Computed values

Formula  Case  Method  Remark  Result
Mo vacancy near the interface of amorphous HfO2 on monolayer MoS2  3.0 Å from interface 1 on the monolayer MoS2 side, 6-fold S-coordinated site  HSE06+D3(BJ)  one site in one model; the carrier is trapped on other atoms nearby; not converged with the cell's size; this method missed its lab check  defect effective U parameter centered on charge state -2 0.67 eV
Ni_i in amorphous ZrSiO4  q = +2 e, averaged over the simulation cells  r²SCAN  a learned potential made the glass  Bader charge of Ni at the migration saddle point 1.27 e; saddle-point net spin moment for migration 2 Bohr magnetons; d_NN(Ni) at the migration transition state 1.95 Å; E_strain of the glass (transition state of migration) 2.48 eV